Computed values

At the r2SCAN+rVV10 level, SiAsTe3 (R-3) shows a ΔHf of -0.05 eV/atom.

At the r2SCAN+rVV10 level, ZnLaSbS (R-3m, rhombohedral) shows a ΔHf of -1.32 eV/atom.